α-quartz SiO₂(10-10) with 7.6 vicinal silanols per 100 Å², etch step (*O)2SiF2 + HF(g) → (*O)SiF3 + *OH (HF breaking the Si-O back bond; once the site has reacted with 1 HF), supercell cross-section 1.31 nm² / r2SCAN+rVV10 (remark: charges from the smooth valence density) / Bader charge on the reacting Si in the TS 3.28 e / Bader charge on the reacting O in the TS -1.56 e / Bader charge on the reacting F in the TS -0.79 e / Bader charge on the reacting H in the TS 0.69 e
β-Si3N4(0001) with 6.0 F and 6.0 NH per nm², etch step (*N)2SiF2 + CHF3(g) → (*N)SiF3 + *N(CHF2) (CHF3 breaking the Si-N back bond; once the site has reacted with 1 HF; the site also has a dative bond to *NH2), 1.50 nm² cell / r2SCAN+rVV10 (remark: charges from the smooth valence density) / Bader charge on the reacting Si in the TS 3.22 e / Bader charge on the reacting N in the TS -2.10 e / Bader charge on the reacting C in the TS 1.57 e / Bader charge on the reacting F in the TS -0.82 e